Calculated properties

BEEF-vdW run on RhPdGa (space group I4mm, #107) finished: density of states within about 0.4 eV of the Fermi level = 0.653 states/eV per atom
DFT-LDA run on YPdAu4 (space group R3m, #160) finished: density of states within about 0.4 eV of the Fermi level = 0.430 states/eV per atom
SG4 run on IrPt2Al4 (space group C2/m, #12) finished: density of states within about 0.4 eV of the Fermi level = 0.142 states/eV per atom
GGA-PBEsol run on Ba5Ga5Sn (space group P-6m2, #187), point defect Ba_i^×, 33-atom cell finished: density of states within about 0.4 eV of the Fermi level = 0.403 states/eV per atom
SG4 run on Sr2Rh3Sn (space group R-3m, #166), point defect v_Rh^×, 24-atom cell finished: density of states within about 0.4 eV of the Fermi level = 0.656 states/eV per atom
rMS-RPBEl run on MnAl6 (space group Cmcm), Au substituting for Al (site 1 of 3), 1 in 24 finished: density of states within about 0.4 eV of the Fermi level = 0.396 states/eV per atom
rev-vdW-DF2 run on MgCuIn4 (space group I4/mcm, #140), point defect Ag_Mg, 1 in 4 (remark: doubtful) finished: density of states within about 0.4 eV of the Fermi level = 0.329 states/eV per atom
BEEF-vdW run on Fe2Ni9Zn (space group P4/mmm, #123) finished: density of states within about 0.4 eV of the Fermi level = 0.805 states/eV per atom, spin polarisation near the Fermi level = -50.55 %, largest spin moment on one atom = 2.782 μB
N12 run on V3MoN4 (space group P-6m2) finished: density of states within about 0.4 eV of the Fermi level = 0.367 states/eV per atom
r²SCAN run on Hf2TiPt2Ni2As4 (space group Pm), Cu substituting for Ni (9-fold site), 1 in 6 finished: density of states within about 0.4 eV of the Fermi level = 0.338 states/eV per atom
r2SCAN+SOC run on TaW3S7Se (space group Pm, #6), point defect v_W^× (next to 4 S and 2 Se), 24-atom cell finished: density of states within about 0.4 eV of the Fermi level = 0.359 states/eV per atom
HSE12s run on Nb3S4 (space group P63/m, #176), point defect P_S (6-fold site), 1 in 16 finished: density of states within about 0.4 eV of the Fermi level = 0.280 states/eV per atom